{"formula": "film of hexagonal Ti₂AlC(0001) on orthorhombic In₄Te₃(010)", "xc": "r2SCAN+rVV10", "remark": "this method failed a lab check: work of separation", "work of interfacial separation [J/m²]": 2.52}
{"formula": "tetragonal Ba₂SnO₄(001) covered by cubic Au(100)", "xc": "r2SCAN+rVV10 with HSE06 band edges", "remark": "this method failed a lab check: a barrier's change between two metals on one substrate", "Schottky barrier Φ_n [eV]": 2.47, "Schottky barrier Φ_p [eV]": 1.95}
{"formula": "CaI₂", "sg": "P3̄m1", "xc": "r2SCAN+rVV10", "magnetization M [Bohr magnetons per atom]": 0.0}
{"formula": "monoclinic Bi₂Se₃O₁₀(100) covered by orthorhombic SrSn(010), coincidence cell 2", "xc": "r2SCAN+rVV10 with HSE06 band edges", "remark": "this method failed a lab check: a barrier's change between two metals on one substrate", "Schottky barrier Φ_n [eV]": 0.773, "Schottky barrier Φ_p [eV]": 3.92}
{"formula": "P6/mmm MgB2(0001) on Fm-3m ZrO2(111)", "xc": "r2SCAN+rVV10", "minimum interfacial distance [Å]": 1.53, "interface dipole (ID) [eV]": 1.53}
{"formula": "2D heterostructure HfNCl/In2Se3-oct", "xc": "r2SCAN+rVV10", "interlayer binding energy [meV/Å²]": 12.2, "separation between the two sheets [Å]": 3.45, "interfacial dipole shift [eV]": -0.0887}
{"formula": "monolayer BiOI on TaS2", "xc": "r2SCAN+rVV10 with HSE06 band edges", "remark": "this method failed a lab check: a barrier's change between two contacts, against spectra", "Schottky barrier Φ_n [eV]": 1.20, "Schottky barrier Φ_p [eV]": 0.851}
{"formula": "cubic RuS₂(100) covered by cubic YPt₂(100)", "xc": "r2SCAN+rVV10 with HSE06 band edges", "remark": "this method failed a lab check: a barrier's change between two metals on one substrate", "Schottky barrier Φ_n [eV]": 0.240, "Schottky barrier Φ_p [eV]": 1.51}
{"formula": "MoHfP", "sg": "P6̄2m", "case": "partner: Zn(0001), face: (2 0 1)", "xc": "a learned potential, on a structure that it relaxed and DFT didn't", "work of adhesion to Zn(0001) from a machine-learning potential (structure relaxed with the potential, not with DFT) [J/m²]": 2.72, "wetting ratio with Zn(0001) from a machine-learned potential (structure relaxed with that potential, not with DFT)": 2.263}
{"formula": "cubic LiI(100) covered by hexagonal TaS₂(0001)", "xc": "r2SCAN+rVV10 with HSE06 band edges", "remark": "this method failed a lab check: a barrier's change between two metals on one substrate", "Schottky barrier Φ_n [eV]": 4.68, "Schottky barrier Φ_p [eV]": 0.284}
{"formula": "4H SiC(101̄0)/cubic ZnGa₂O₄(111) heterojunction", "xc": "r2SCAN+rVV10 with HSE06 band edges", "valence-band offset (SiC minus ZnGa₂O₄) [eV]": 2.69, "conduction-band offset (SiC minus ZnGa₂O₄) [eV]": 1.41}
{"formula": "C2/m CoGe(100) on P42/mnm GeO2(110)", "xc": "r2SCAN+rVV10 with HSE06 band edges", "remark": "this method failed a lab check: a barrier's change between two metals on one substrate", "Schottky barrier Φ_n [eV]": 0.192, "Schottky barrier Φ_p [eV]": 3.56}